We ran ωB97X-D3(BJ) on the reactant-side complex (gas-phase protolysis, SiHCl2OH + H2O → SiCl2(OH)2 + H2) (in the singlet electronic state) and found that its H–H distance (bond formed in the reaction) is 4.88 angstrom and its H–H Mayer bond order (bond formed in the reaction) is 0.00.